Computed values

## rock-salt nickel hydride
r2SCAN results
formation energy: -0.01 eV per atom
lab value: formation enthalpy = -4.4 kJ/mol, or -0.0228 eV/atom

## MgZnO2 in R3m
LDA results
formation energy: -2.44 eV per atom

## Sc3ZnC in Pm-3m
PBEsol results
formation energy: -0.43 eV per atom

## C2 Mo1 Si1 in R3m, no. 160
WC results
remark: doubtful: it includes the strain energy of another functional's geometry
formation energy: 0.27 eV per atom